First-principles data

PET-OMat-S (machine-learned potential) run on Bh CoPt in P-6m2 finished: elastic constant C44 = 76.46 GPa
PET-MAD-S 1.6 (machine-learned potential) run on SnSi3 in P-4m2 finished: elastic constant C44 = 52.08 GPa, Poisson's ratio (Hill average) = 0.259, Vickers hardness (empirical estimate) = 6.276 GPa, longitudinal speed of sound in a polycrystal = 5.967 km/s, transverse speed of sound in a polycrystal = 3.404 km/s, elastic Debye temperature = 393.3 K
MACE-MPA-0+D3(BJ) (machine-learned potential) run on ordered SnS₁.₆Se₀.₄ in P3m1 finished: elastic constant C44 = 11.14 GPa, Poisson's ratio (Hill average) = 0.248
PET-OMat-S (machine-learned potential) run on BeCdHgSe3 in P3m1 finished: elastic constant C44 = 15.19 GPa, Poisson's ratio (Hill average) = 0.350, longitudinal speed of sound in a polycrystal = 3.425 km/s, transverse speed of sound in a polycrystal = 1.645 km/s, elastic Debye temperature = 186.5 K